Computed values

Crystal	Space group	Case	Theory	Remark	Result
arsenic–iridium neutral-atom pair in isolation	-	for the lowest-energy unrestricted determinant found	scalar-relativistic Hartree-Fock	unlike r2SCAN's	net number of unpaired spins (1.2 Å apart) 2; net number of unpaired spins (1.8 Å apart) 2; net number of unpaired spins (2 Å apart) 2
tetragonal (P42/nmc) ZrO2 with Sn on 18.8% of the cation sites	-	stress-free, one quasi-random Zr26Sn6O64 cell	r²SCAN	the same calculation in r2SCAN+rVV10 missed its lab check; the tetragonal cell is distorted, and is tetragonal only on average	mean static permittivity (at fixed strain) 56.8; lowest principal static permittivity (at fixed strain) 18.3; middle principal static permittivity (at fixed strain) 70.4; highest principal static permittivity (at fixed strain) 81.6
Ti(N(CH3)2)2 adsorbed on Si-terminated TiSi(210) (axes b < c < a)	-	-	optB88-vdW//rev-vdW-DF2	the same calculation in rev-vdW-DF2 missed its lab check	formation energy (against Ti(s), CH4(g), NH3(g) and H2(g)) 1.15 eV
aqueous reaction Si(OH)₃-N(SiH₃)₂ + F⁻ (Si–N cleavage, SiN_x cluster model)	-	associative pathway, 3 additional explicit waters, etchant concentration 1 mol/L	LC-ωPBE-D3(BJ)/SMD//B3LYP-D4	this method missed its lab check; ωB97M-V's Si-N barriers are far below those from measured etch rates	Gibbs energy barrier at 25 °C (largest rise from the reactants or any minimum reached first) 83.6 kJ/mol; log10 of the Eyring rate per bond in s⁻¹ (25 °C, 1 mol/L of etchant) -1.9
interstitial H near the interface of amorphous SiO2 on amorphous InGaZnO4	-	1.9 Å into the amorphous InGaZnO4 from interface 2, bonded to 1 O at charge +1, bonded to 1 Zn at charge -1	HSE06	one site in one model; the H stays a proton, with its electrons on the stack's own atoms; this method missed its lab check	isotropic In-115 hyperfine coupling of the atom with the most spin (charge state 0) 4681.2 MHz
Cu(111) (clean surface)	-	reaction Hf(OtBu)4 → Hf(OtBu)3* + OtBu* (Hf(OtBu)4 = tetrakis(tert-butoxo)hafnium) at a full inhibitor layer of acetylacetone (enol) (bound by Hacac → C5H7O2* + ½ H2; 2.7 per nm²), 1.48 nm² surface unit cell	r2SCAN+rVV10	an unconfirmed saddle; the inhibitors move aside, over an unknown barrier	Bader charge of the reacting Cu atom at the transition state 0.40 e; Bader charge of the reacting Hf atom at the transition state 2.67 e; Bader charge of the reacting O atom at the transition state -1.15 e
a-Al₂O₃ with a surface OH coverage of 7.2 per nm²	-	bis(ethylcyclopentadienyl)ruthenium adsorbed on a full inhibitor layer of aniline (bound by aniline + OH* → C6H6N* + H2O; 4.5 per nm²), less one molecule per cell,, 1.11 nm² surface unit cell	transition-state theory on r2SCAN+rVV10	not checked against measurements; crowded by its periodic images; one patch of a glass that a learned potential made; the slab has a lower form; with estimated vibrations	Arrhenius activation energy of molecular desorption (250 °C) 0.62 eV; log10 of the prefactor of molecular desorption in s⁻¹ (250 °C) 18.2; log10 of the rate constant of molecular desorption in s⁻¹ (150 °C) 10.8; log10 of the rate constant of molecular desorption in s⁻¹ (250 °C) 12.3
gas-phase dissociative electron attachment e⁻ + Mg(OH)(OMe) → Mg(OMe)⁻ + OH	-	-	r2SCAN-D4//ωB97X-D3(BJ)	not checked against measurements	thermochemical threshold energy at 0 K 3.36 eV
CH₃CH₂CH₃ on the (111) surface of rhodium	-	-	rev-vdW-DF2	-	C-C bond length within the adsorbate 1.52 Å
ZrCo₃B₂	No. 166	r2SCAN-relaxed structure	r2SCAN with spin–orbit coupling + Boltzmann transport with a constant relaxation time	the same calculation in r2SCAN missed its lab check on Hall coefficients for a constant mean free path; so anisotropic that a polycrystal's value can lie far from the mean	ordinary weak-field Hall coefficient at 295 K (negative if electron-like) (field along a) 3.62 ×10⁻¹⁰ m³/C; ordinary weak-field Hall coefficient at 295 K (negative if electron-like) (field along c) -3.13 ×10⁻¹⁰ m³/C; ordinary weak-field Hall coefficient at 295 K (negative if electron-like) (averaged over directions) 1.37 ×10⁻¹⁰ m³/C
GaN	No. 186	oxygen on the nitrogen site at the (101̄0) inversion domain boundary (IDB*), charge state +1	HSE06 on r2SCAN geometries	not checked against measurements	segregation energy (on the site nearest the fault plane, negative if bound) -0.197 eV
second transition state in the aqueous cleavage of the Ti-N bond of Ti(OH)3-NHTi(OH)3 (a cluster model of the oxidised surface of a nitride of Ti) by F⁻	-	3 further explicit waters, etchant at 1 mol/L, a path on which the metal first binds the new group; at this point: Ti-N breaks	B3LYP-D4/C-PCM	-	Ti-N distance (bond to the leaving group) 3.055 Å; magnitude of the imaginary frequency 96 cm-1
a free-standing (010) film of 10 cation layers cut from β (C2/m) Ga2O3	-	indexed on a 12.2 × 3.0 × 5.8 Å cell, with 4 H2O taken up on each face per 69 Å² cell	r2SCAN on r2SCAN+rVV10 geometries	not checked against measurements; sensitive to the arrangement of H	magnitude of the difference between its faces' vacuum levels 0.00 eV
alpha-Si₃N₄	-	Re_Si, 6c site, 4-fold coordinated by nitrogen, average site–N distance 1.74 Å	r2SCAN with HSE06 band edges	spin-orbit coupling matters here, and is left out; less sure for a partly filled d or f shell; an unsure finite-size correction; the host's gap may be too narrow	transition level above valence band (-1/-3) 5.30 eV; transition level below conduction band (-1/-3) 0.83 eV
a-SiO₂ with a surface OH coverage of 4.1 per nm²	-	reaction O-H* + Hf(OiPr)4 → O-Hf(OiPr)3* + iPrOH (Hf(OiPr)4 = tetraisopropoxohafnium) at a full inhibitor layer of bis(dimethylamino)dimethylsilane (bound by SiMe2(NMe2)2 + H* → SiC4H12N* + C2H7N; 2.1 per nm²), 1.45 nm² surface unit cell	rev-vdW-DF2//r2SCAN+rVV10	not checked against measurements; one patch of a glass that a learned potential made; the separated products may be too high; the slab has a lower form	reaction energy (from the separated reactants to the separated products) -0.10 eV
the bcc W(110) / 4 atomic planes of hcp Ti(0001) / bcc W(110) junction	-	listed from the bottom up, matched at 15:14:15 surface cells, strained by up to 1.3%, close-packed rows parallel	r²SCAN	this method missed its lab check; an idealized interface	work of adhesion (between the Ti and the upper W) 5.08 J/m²